Simulation summary

DFT (r2SCAN) predicts that Sc4SiSe3 (100) [I4/mmm] (5.4 Å slab) (remark: doubtful) has an average DOS within approximately ±0.2 eV of the Fermi level of 0.465 states/eV per atom.
DFT-PBEsol predicts that Y3AuAl3Ge2 (10-10) [P-62m] (6.0 Å slab) has an average DOS within approximately ±0.2 eV of the Fermi level of 0.277 states/eV per atom.
SOGGA predicts that Au5Ag (010) [Cmmm] (12.4 Å slab) has an average DOS within approximately ±0.2 eV of the Fermi level of 0.327 states/eV per atom.
DFT-PBEsol gives NbWGe4 (100) [C2/m] (12.5 Å slab) an average DOS within approximately ±0.2 eV of the Fermi level of 0.593 states/eV per atom.
HSE12s predicts that MnAuZn2 (100) [I-4m2] (6.0 Å slab) has an average DOS within approximately ±0.2 eV of the Fermi level of 0.283 states/eV per atom and a largest local spin magnetic moment μ_spin of 4.696 μB.
DFT-PBEsol gives LaY4As5 [C2/m] an average DOS within approximately ±0.2 eV of the Fermi level of 0.119 states/eV per atom.
DFT (LDA) predicts that the (110) surface of Ca2Mg3La [P4/mmm] (11.0 Å film) has an average DOS within approximately ±0.2 eV of the Fermi level of 1.153 states/eV per atom.
HSEsol gives the (11-20) surface of Zr2PbC [P63/mmc] (8.4 Å film) an average DOS within approximately ±0.2 eV of the Fermi level of 0.396 states/eV per atom.
hybrid DFT (HSE06) gives Sr2CuGa (11-20) [R3m] (8.7 Å slab) an average DOS within approximately ±0.2 eV of the Fermi level of 0.605 states/eV per atom.
HISS gives Ir5Rh4 (100) [I4/mmm] (12.1 Å slab) an average DOS within approximately ±0.2 eV of the Fermi level of 0.688 states/eV per atom.
DFT (r2SCAN) predicts that the (001) surface of Ru6Al5P [Immm] (12.5 Å film) has an average DOS within approximately ±0.2 eV of the Fermi level of 0.747 states/eV per atom.
hybrid DFT (HSE06) gives Y4Sc3 (101) [I4/mmm] (3.4 Å slab) an average DOS within approximately ±0.2 eV of the Fermi level of 1.839 states/eV per atom.
DFT (r2SCAN) gives Co3Si (010) [Cmcm] (3.7 Å slab) an average DOS within approximately ±0.2 eV of the Fermi level of 0.586 states/eV per atom, a spin polarisation of the electronic states near the Fermi level of -37.89 % and a largest local spin magnetic moment μ_spin of 1.904 μB.
DFT (r2SCAN) predicts that Ca2YAu3 (010) [Cmmm] (7.6 Å slab) has an average DOS within approximately ±0.2 eV of the Fermi level of 0.641 states/eV per atom.
DFT (LDA) gives Cu2Ni3Ge2 (10-11) [R-3m] (10.1 Å slab) an average DOS within approximately ±0.2 eV of the Fermi level of 0.605 states/eV per atom.
HSE12 gives LaYBC2 (100) [I4mm] (9.4 Å slab) an average DOS within approximately ±0.2 eV of the Fermi level of 0.279 states/eV per atom.